DFT results

Al2NP [R3m, #160], +1.2% biaxial strain in the (0001) plane; PBEsol; strain normal to the (0001) plane: -0.648 %
h-BN [P63/mmc, #194], +3% biaxial strain in the (0001) plane; rev-vdW-DF2; strain normal to the (0001) plane: 0.448 %
Fe2Mn [P-3m1, #164], -1% biaxial strain in the (0001) plane; PBEsol; strain normal to the (0001) plane: 0.599 %
Te3V2 [R-3, #148], -1% biaxial strain in the (0001) plane; PBE; strain normal to the (0001) plane: 0.966 %